Simulation summary

crystal; space group; case; method; remark; result
RuCoNi2Al4; Amm2; -; OFR2; -; net magnetic moment μ 0.1 μB per atom
TiSn2Te6; R-3; ordered R3 structure with 67% unlike-atom pairs; PET-OMat-S (machine-learned potential); doubtful: it includes the strain energy of another functional's geometry; energy difference ΔE with respect to the R-3 arrangement having 67% dissimilar-atom pairs -2.872 meV per atom
In2Ga2STe5; Cm; -; HSE; -; "min. S–1NN distance 2.516 Å; longest S–neighbour distance in the first coordination sphere 2.572 Å"
C5H3IN2O2; P1; at 4 GPa; TASK; doubtful; average electron effective mass 2.43 mₑ
SrCu4Sn2; I4/mcm; +1.2% equibiaxial strain in (001); PET-MAD-S 1.6 (machine-learned potential); -; "energy difference ΔE with respect to the unstrained lattice 2.565 meV per atom; average in-plane stress (σxx + σyy)/2 (tensile > 0) 1.824 GPa"
MgPd6In; P4/mmm; -; HSE; -; heat of formation -0.6 eV per atom
CdWN2; P6_3/mmc; keeping the ZnWN2 lattice; r²SCAN; -; bulk elastic modulus 465 GPa
wurtzite AlP; P6_3mc; -1.5% equibiaxial strain in (0001); GFN1-xTB (tight binding); -; volume per atom 21 A^3/atom
Li2MgBr4; Cmmm; -; rSCAN; doubtful: it includes the strain energy of another functional's geometry; heat of formation -1.8 eV per atom
Ti2CrCoPt2Al2; Pmmm; -; r²SCAN; doubtful; net magnetic moment μ 0.1 μB per atom
AgCdAlTe3; Cm; -0.8% equibiaxial strain in (001); MS0; -; calculated band gap 0.8 eV
Ce2PdPt5Al4; Cmmm; -; GGA-PBEsol; -; calculated band gap 0.0 eV
Hg5S2Te3; I-4m2; +1.12% shear strain between [001] and [110]; GGA-PBEsol; -; calculated band gap 0.0 eV
VPbO2; R-3m; ↑↑↓↓ spin order; LDA; -; calculated band gap 0.0 eV
CaTlInPbCl6; R3; keeping the CaTlInPbBr6 lattice; optB88-vdW; -; calculated minimum direct energy gap 3.523 eV
Nb2IrCo; R-3m; -; BLYP; -; net magnetic moment μ 0.0 μB per atom
LaMo2SiGeC; P4mm; -; r²SCAN; -; calculated band gap 0.0 eV
VWS3Se; P3m1; at 6 GPa; r2SCAN+D3(BJ); -; volume per atom 17 A^3/atom
La4Ni6Au2SiGe7; I-42m; -; SG4; -; density of states within about 0.4 eV of the Fermi energy 0.559 states/eV per atom
Pu3Al; P4mm; +1.2% equibiaxial strain in (001); GGA-PBEsol; -; out-of-plane strain ε⊥ for the (001) orientation -2.111 %
MgAl2GeN4; I-42m; -; GGA-PBEsol; -; bulk elastic modulus 182 GPa
MgCd4S3Se2; R3m; -; MACE-MPA-0 (machine-learned potential); -; "modulus of rigidity (Hill average) 13.98 GPa; Hill-averaged Young's modulus 38.13 GPa; elastic modulus C11 70.50 GPa; elastic modulus C12 36.92 GPa; elastic modulus C13 31.64 GPa; elastic modulus C33 78.00 GPa"
Fe3Cu; Cmcm; -; PET-OMat-S (machine-learned potential); -; "modulus of rigidity (Hill average) 32.44 GPa; Hill-averaged Young's modulus 91.11 GPa; highest Gamma-point phonon wavenumber of the calculated cell 285.5 cm⁻¹; energy difference ΔE with respect to the P63/mmc ordered configuration -25.68 meV per atom; Poisson's ratio (Voigt–Reuss–Hill average) 0.404; longitudinal sound velocity vl (polycrystalline) 4.967 km/s"
cubic ScPb2TaO6; Fm-3m; at 6 GPa; BEEF-vdW; -; calculated band gap 2.8 eV
cubic CsMnCl3; -; +3% equibiaxial strain in (001); PBE0; -; net magnetic moment μ 0.0 μB per atom
Zr4CrS4; I4/m; -; r²SCAN; -; calculated band gap 0.0 eV
La3CuZrS7; P63; -; r²SCAN; -; average electron effective mass 0.77 mₑ
InGeP; P3m1; +1.5% equibiaxial strain in (0001); r²SCAN; -; volume per atom 25 A^3/atom
HfTiMn3Ge4; Fmm2; -; MACE-MPA-0 (machine-learned potential); -; bulk elastic modulus 126 GPa
NiCu6Zn; P4/mmm; -1.5% biaxial strain in the (001) plane; BLYP; -; density of states within about 0.2 eV of the Fermi energy 0.357 states/eV per atom
GeAt2; P6_3mc; -; rev-vdW-DF2; -; volume per atom 38 A^3/atom
MnFe2PtNi2; P4mm; under biaxial strain of +2% in the (001) plane, other dimensions fixed; r²SCAN; doubtful; calculated band gap 0.0 eV